| Formula | Space group | System | Functional | Average DOS within approximately ±0.4 eV of the Fermi level [states/eV per atom] |
|---|---|---|---|---|
| Pt5GaBi | P4/mmm | Sn-on-Bi substitution (Sn_{Bi}), 1 in 4 | r²SCAN | 0.368 |
| TiNbAlN | P-6m2 | neutral Al-site vacancy (V_{Al}) (next to 6 Al and 6 Nb), 32-atom cell | HSE03 | 0.404 |